When the reaction SiHCl(g) + H* → SiH2Cl* (insertion in a surface bond) at a surface Si atom on H-covered Si(001)-2×1 (2.36 nm² cell) is calculated with r2SCAN+rVV10 (remark: not checked against measurements), the activation barrier from the adsorbed state is 0.13 eV, the apparent activation energy (TS relative to the separated reactants) is -0.79 eV and the energy barrier of the reverse step is 1.73 eV.
When the etch step (*O)3Ge(OH) + HF(g) → (*O)3GeF + H2O(g) (HF replacing OH; Ge in place of the reacting Si atom) on (101) surface of α-cristobalite SiO2 with a single-silanol density of 4.9 nm⁻² (periodic slab with a lateral area of 1.63 nm²) is calculated with RPBE//r2SCAN+rVV10 (remark: r2SCAN+rVV10 missed its lab check on barriers), the energy barrier from the adsorbed reactants to the transition state is 1.04 eV, the E(TS) − E(separated reactants) is 0.66 eV and the backward activation energy Ea,b (adsorbed products as reference) is 1.25 eV.
When the reaction Si-H* + SiMe3(NMe2) → Si-SiMe3* + HNMe2 (SiMe3(NMe2) = (dimethylamino)trimethylsilane) on β-Si3N4(0001) with 6.0 Si-H and 6.0 NH per nm² (1.50 nm² cell) is calculated with HSE06-D3(BJ)//r2SCAN+rVV10 (remark: r2SCAN+rVV10 missed its lab check on barriers), the Ea from the adsorbed state is 2.30 eV and the apparent barrier (transition state vs. separated reactants) is 1.61 eV.
When the reaction aniline → NHPh* + H* (by N-H scission) on clean a-HfO2 surface (lateral cell area: 1.19 nm²) is calculated with rev-vdW-DF2//r2SCAN+rVV10 (remark: r2SCAN+rVV10 missed its lab check on barriers; one patch of a glass that a learned potential made), the Ea from the adsorbed state is 0.52 eV and the apparent barrier (transition state vs. separated reactants) is -1.33 eV.
We ran rev-vdW-DF2//r2SCAN+rVV10 on the reaction C4H10N* → C4H8 + NH2* at a full inhibitor layer of butylamine (bound by BuNH2 → C4H10N* + ½ H2; 6.1 per nm²) on W(110) (clean surface) (lateral cell area: 1.48 nm²) (remark: r2SCAN+rVV10 missed its lab check on layers' densities and losses) and found that its barrier height is 1.73 eV, its highest barrier measured from an on-path minimum is 1.79 eV, its ΔE_rxn (adsorbed products) is 1.63 eV, its overall reaction energy to the desorbed, non-interacting products is 1.71 eV and its E_des of the gaseous product is 0.08 eV.
When the reaction Hf(MeCp)2Me(OMe) → Hf(MeCp)2(OMe)* + Me* (Hf(MeCp)2Me(OMe) = methoxo(methyl)bis(methylcyclopentadienyl)hafnium) on bare TiN(100) slab (lateral cell area: 1.16 nm²) is calculated with RPBE//r2SCAN+rVV10 (remark: r2SCAN+rVV10 missed its lab check on barriers; a higher saddle may lie on the way; crowded by its periodic images), the Ea from the adsorbed state is 1.51 eV and the apparent barrier (transition state vs. separated reactants) is 2.54 eV.
We ran HSE06-D3(BJ)//r2SCAN+rVV10 on the reaction butanal → C4H7O* + H* (by C-H scission) on model native oxide of Cu: Cu2O(100), bridging OH coverage 5.6 per nm² (lateral cell area: 1.43 nm²) (remark: r2SCAN+rVV10 missed its lab check on barriers) and found that its Ea from the adsorbed state is 1.70 eV and its apparent barrier (transition state vs. separated reactants) is 0.94 eV.
When the etch step *AuF2 + *F → AuF3(g) (the Au is an adatom, and takes F from the terrace) on Au(111) whose terrace holds 3.4 F atoms per nm² (lateral cell area of 1.16 nm²) is calculated with rev-vdW-DF2//r2SCAN+rVV10 (remark: not checked against measurements; a higher saddle may lie on the way), the barrier height is 0.77 eV, the transition-state energy relative to the adsorbed products is 0.21 eV and the effective barrier including desorption, defined as the largest rise from any state to a later state is 2.90 eV.
When the etch step HCl(g) → Cl (on 1 W) + H (on 1 O) (HCl splitting its H-Cl bond, starting over W and O) on bare m-WO3(001) surface (lateral cell area of 1.08 nm²) is calculated with r2SCAN+rVV10 (remark: not checked against measurements), the intrinsic activation energy (relative to the adsorbed reactant) is 0.02 eV, the energy of the transition state relative to the isolated reactants is -0.63 eV, the Eb,rev is 0.06 eV and the highest overall barrier between any state and a later state on the energy profile is 0.02 eV.
We ran r2SCAN+rVV10 on the reaction BCl3 → BCl2* + Cl* (dissociative adsorption) on bare Ir(111) (1.02 nm² cell) (remark: this method missed its lab check on barriers) and found that its activation barrier from the adsorbed state is 0.08 eV, its apparent activation energy (TS relative to the separated reactants) is -1.29 eV, its energy barrier of the reverse step is 0.42 eV and its energetic span δE, max(Ej − Ei) with state j after state i is 0.08 eV.
When the etch step *RhCl + *Cl → RhCl2(g) (the Rh is an adatom, and takes Cl from the terrace) on Rh(111) with 6.0 Cl per nm² on its terrace (0.99 nm² cell) is calculated with rev-vdW-DF2//r2SCAN+rVV10 (remark: not checked against measurements; another form of the site takes a further ligand with no barrier; its electronic state is in doubt; other bonds change too; r2SCAN+rVV10's magnetism here may be an artefact), the barrier height measured from the initial state of the reaction path is 0.83 eV and the transition-state energy relative to the adsorbed products is 0.09 eV.
When the reaction H* + H* → H2(g) (recombinative desorption) at two bonded surface atoms (Ga-H and N-H) on otherwise bare GaN(10-10) with its in-plane lattice constants changed by +3.0% (1.40 nm² slab cell) is calculated with RPBE//r2SCAN+rVV10 (remark: r2SCAN+rVV10 missed its lab check on barriers), the forward activation energy is 2.32 eV and the energy barrier of the reverse surface reaction, from adsorbed products is 0.75 eV.
When the reaction Hf(NMe2)4 → Hf(NMe2)3* + NMe2* (Hf(NMe2)4 = tetrakis(dimethylamido)hafnium) at a full inhibitor layer of CF3COOH (bound by CF3COOH → C2O2F3* + ½ H2; 6.1 per nm²) on Cu(111) (clean surface) (lateral cell area: 1.48 nm²) is calculated with r2SCAN+rVV10 (remark: not checked against measurements; a lower path may exist; from a constrained structure, not a true saddle; the adsorbed precursor is ionized, so this holds only at about one per cell; the inhibitors move aside, over an unknown barrier), the Ea from the adsorbed state is 4.71 eV.
When the reaction OH* + Si(nBu)(OH)3 → C4H11O3Si* + H2O (Si(nBu)(OH)3 = butyltrihydroxysilane) on a-Al2O3 (7.2 OH/nm²) (lateral cell area: 1.11 nm²) is calculated with ωB97M-V//r2SCAN+rVV10 (remark: r2SCAN+rVV10 missed its lab check on barriers; one patch of a glass that a learned potential made; the slab has a lower form), the Ea from the adsorbed state is 0.70 eV and the apparent barrier (transition state vs. separated reactants) is -1.32 eV.
We ran r2SCAN+rVV10 on the reaction CH3* + H* → CH4(g) (recombinative desorption) at neighbouring atoms of two dimers in one row (Ge-CH3 and Ge-H) on 2×1-reconstructed Si(001), otherwise H-terminated (2.36 nm² slab cell) (remark: this method missed its lab check on barriers; a state with two lone dangling bonds may have a lower, spin-polarized form) and found that its forward barrier from the beginning of the reaction path is 2.52 eV and its energy barrier of the reverse surface reaction, from adsorbed products is 1.31 eV.
We ran HSE06-D3(BJ)//r2SCAN+rVV10 on the reaction SiH4(g) → SiH3* + H* (dissociative adsorption) at the two atoms of one dimer (bare Ge and bare Ge) on otherwise Cl-covered Ge(001)-2×1 (2.56 nm² cell) (remark: r2SCAN+rVV10 missed its lab check on barriers; the adsorbed state is at another site) and found that its activation barrier from the adsorbed state is 0.80 eV and its energetic span δE, max(Ej − Ei) with state j after state i is 0.80 eV.
We ran RPBE//r2SCAN+rVV10 on the reaction RuCp2 → Ru(C5H5)* + C5H5* (dissociative adsorption) on clean (111) surface of Pt (1.07 nm² slab cell) (remark: r2SCAN+rVV10 missed its lab check on barriers; a higher saddle may lie on the way; its electronic state is in doubt; the saddle covers only a later part of the step) and found that its forward barrier from the beginning of the reaction path is 0.22 eV, its apparent activation energy (TS relative to the separated reactants) is 1.10 eV, its energy barrier of the reverse step is 0.91 eV and its energetic span δE, max(Ej − Ei) with state j after state i is 1.10 eV.
When the reaction Mo(CO)5* + H2 → Mo(CO)4(H2)* + CO on amorphous MoO3 with 4.1 OH per nm² (a model of molybdenum's native oxide), carrying the product of Mo(CO)6 → Mo(CO)5* + CO (lateral cell area: 1.46 nm²) is calculated with r2SCAN+rVV10 (remark: not checked against measurements; from a constrained structure, not a true saddle; one patch of a glass that a learned potential made; the precursor's own reaction is doubtful), the Ea from the adsorbed state is 1.37 eV and the apparent barrier (transition state vs. separated reactants) is 1.24 eV.
We ran rev-vdW-DF2//r2SCAN+rVV10 on the etch step *AlH2 + *H → AlH3(g) (the Al is an adatom, and takes H from the terrace) on Al(111) whose terrace holds 8.2 H atoms per nm² (lateral cell area of 1.10 nm²) (remark: not checked against measurements; a higher saddle may lie on the way; other bonds change too) and found that its barrier height is -0.17 eV, its transition-state energy relative to the adsorbed products is 0.19 eV and its effective barrier including desorption, defined as the largest rise from any state to a later state is 0.86 eV.
We ran HSE06-D3(BJ)//r2SCAN+rVV10 on the reaction OH* + aniline → NHPh* + H2O on amorphous Si2N2O with 1.7 NH2, 3.4 OH and 3.4 NH per nm² (1.18 nm² cell) (remark: r2SCAN+rVV10 missed its lab check on barriers; its edge-sharing tetrahedra may be unusually reactive; one patch of a glass that a learned potential made; the slab has a lower form) and found that its Ea from the adsorbed state is 1.76 eV and its apparent barrier (transition state vs. separated reactants) is 0.86 eV.
We ran ωB97M-V//r2SCAN+rVV10 on the reaction PH2* → PH* + H* (decomposition of an adsorbed fragment; the group's H moves to a surface Si atom that is two bonds from its site) at two neighbouring atoms of a step's edge (Si-PH2 and bare Si) on 4H-polytype SiC, (000-1) surface with bilayer steps, remaining dangling bonds terminated by H (2.62 nm² slab cell) (remark: r2SCAN+rVV10 missed its lab check on barriers) and found that its forward activation energy is 0.52 eV and its energy barrier of the reverse step is 0.93 eV.
We ran HSE06-D3(BJ)//r2SCAN+rVV10 on the reaction H* + H* → H2(g) (recombinative desorption) at the two atoms of one dimer (Si-H and Si-H) on otherwise clean Si(001)-(2×1) with one subsurface Ga atom directly below the reaction site (2.36 nm² slab cell) (remark: r2SCAN+rVV10 missed its lab check on barriers) and found that its forward activation energy is 2.51 eV and its energy barrier of the reverse surface reaction, from adsorbed products is 0.56 eV.
We ran r2SCAN+rVV10 on the reaction Ru(tmm)(CO)3 → Ru(tmm)(CO)2* + CO* (Ru(tmm)(CO)3 = tricarbonyl(trimethylenemethane)ruthenium) on Ru(0001), with a quarter layer of O in hcp hollows (2×2) (1.01 nm² cell) (remark: this method missed its lab check on barriers) and found that its Ea from the adsorbed state is 0.56 eV and its apparent barrier (transition state vs. separated reactants) is -2.82 eV.
When the reaction OH* + CF3COOH → O2CCF3* + H2O (surface group's replacement) on hydroxylated MgO(111) with 13.1 bridging OH groups nm⁻² (0.91 nm² slab cell) is calculated with RPBE//r2SCAN+rVV10 (remark: not checked against measurements; a barrierless path may exist; a higher saddle may lie on the way; a lower path may exist; the saddle covers only a later part of the step; the saddle may be that of another motion), the forward barrier from the beginning of the reaction path is 0.59 eV, the apparent activation energy (TS relative to the separated reactants) is 0.06 eV and the reverse barrier from an intermediate is 0.39 eV.
When the reaction Sb (adatom) + As (top layer) → Sb (top layer) + As (adatom) (an adatom's exchange into the top layer) on clean InAs(110) (1.57 nm² cell) is calculated with RPBE//r2SCAN+rVV10 (remark: not checked against measurements; a lower path may exist), the forward activation energy is 0.86 eV and the energy barrier of the reverse step is 0.49 eV.
We ran HSE06-D3(BJ)//r2SCAN+rVV10 on the etch step *AlF + *NH + HCl(g) → *AlF-Cl + *NH-H (HCl splitting its H-Cl bond over AlF and NH) on AlN(10-10) with each surface Al terminated by one F and each surface N by one H (periodic slab with a lateral area of 0.93 nm²) (remark: not checked against measurements) and found that its energy barrier from the adsorbed reactants to the transition state is 2.25 eV, its E(TS) − E(separated reactants) is 1.83 eV and its Ea (reverse) is 0.26 eV.
When the reaction Nb-O + H2O → Nb-OH + H-O of one molecule with one Nb-O bond in Nb2O5 with an amorphous structure (attack on Nb bonded to 6 O, cleaving one typical 2 Å bond to O that bridges 2 Nb at 163°) is calculated with r2SCAN+rVV10 (remark: barely checked against measurements; a learned potential made the glass; other bonds change too; probably about 0.2 eV too low, to judge by coupled cluster on molecules; the search is unsure in glasses with a metal; includes the molecule's move from another atom, where it may react more easily; the attacked bond doesn't fully break), the barrier height from the molecule's lowest-energy configuration adjacent to the bond is 1.33 eV.
When the reaction O-H* + MoCl5 → O-MoCl4* + HCl on hydroxylated m-ZrO2(-111), bridging OH coverage 4.5 nm⁻² (lateral cell area: 1.33 nm²) is calculated with optB88-vdW//r2SCAN+rVV10 (remark: r2SCAN+rVV10 missed its lab check on barriers; a lower path may exist; includes a rearrangement of the surface), the Ea from the adsorbed state is 1.13 eV.
When the etch step *Ag + *Br → AgBr(g) (the Ag is an adatom, and takes Br from the terrace) on Ag(111) whose terrace holds 0.9 Br atoms per nm² (lateral cell area of 1.15 nm²) is calculated with rev-vdW-DF2//r2SCAN+rVV10 (remark: not checked against measurements; the saddle may be that of another motion), the barrier height is 0.06 eV, the transition-state energy relative to the adsorbed products is 0.05 eV and the effective barrier including desorption, defined as the largest rise from any state to a later state is 2.06 eV.